DFT results

Q: What does HSEsol give for AISe in R-3m (+1.5% [1-100] uniaxial strain, lateral dimensions fixed)?
A: The strain energy per atom is 1.598 meV per atom and the axial stress under uniaxial loading (tensile positive) is 1.524 GPa.

Task: estimate the optB88-vdW result for Sr2PtH4 in I4/mmm (+2% biaxial strain in the (001) plane, other dimensions held).
Answer: strain energy per atom 3.930 meV per atom and average in-plane stress (tensile positive) 2.038 GPa

Q: What does SCAN+rVV10 give for GaAl2N3 in P63mc (+1% biaxial strain in the (0001) plane, other dimensions held)?
A: The strain energy per atom is 3.367 meV per atom and the average in-plane stress (tensile positive) is 5.075 GPa.

Q: What does MACE-MPA-0 (machine-learned potential) give for VPd in Pmma (+1.5% uniaxial strain along [100])?
A: The strain energy per atom is 2.076 meV per atom and the axial stress under uniaxial loading (tensile positive) is 3.080 GPa.

Task: estimate the rigid-ion Morse (force field) result for A-type gadolinium sesquioxide ([1-100]–[0001] shear strain: +3.38%).
Answer: strain energy per atom 3.101 meV per atom and shear stress 1.981 GPa

Task: estimate the N12 result for Sc2HgSe2Te2 in C2 ((001) biaxial strain, ε = +3%).
Answer: strain energy per atom 6.265 meV per atom and average in-plane stress (tensile positive) 1.075 GPa

Q: What does r²SCAN give for CdCN2 in R-3m (-0.75% uniaxial strain along [11-20])?
A: The strain energy per atom is 0.196 meV per atom and the axial stress under uniaxial loading (tensile positive) is -0.633 GPa.

Task: estimate the BEEF-vdW result for A-type yttrium sesquioxide in P-3m1 ([1-100] axis strained uniaxially by +0.75%).
Answer: strain energy per atom 0.136 meV per atom and axial stress under uniaxial loading (tensile positive) 0.415 GPa